{"formula": "HfOCl2", "sg": "P21/m", "xc": "r2SCAN+rVV10", "volume per atom [Å³/atom]": 18.8}
{"formula": "orthorhombic NiLiF4", "sg": "#65", "xc": "DFT (r2SCAN)", "magnetization M [μ_B/atom]": 0.00}